Computed values

r2SCAN-L gives MgCd2HgSeTe3 [Cm] a conduction-band effective mass of 0.09 mₑ.
BLYP gives MgCdZn3Se5 [R3m] a conduction-band effective mass of 0.09 mₑ.
PBEsol gives RbCdIrIBr3Cl2 [P1] a conduction-band effective mass of 1.54 mₑ.
r2SCAN predicts that VRhGe [F-43m] has a conduction-band effective mass of 0.38 mₑ.